First-principles data

| Formula | System | Theory | Remark | Quadrupole coupling C_Q of ¹⁷O [MHz] | Field-gradient asymmetry η |
|---|---|---|---|---|---|
| InGaZnO₄ in a low-density amorphous state at 5.53 g/cm³ | O atom (bonded to 2 In and 2 Ga; 3.66 Å from the defect) at interstitial H (charge +1; as a hydroxyl; nearest metals In at 2.6 Å, In at 2.6 Å, Zn at 2.8 Å, Ga at 3.0 Å and Ga at 3.0 Å) | r2SCAN | such values missed their lab check; a learned potential made the glass | 1.55 | 0.39 |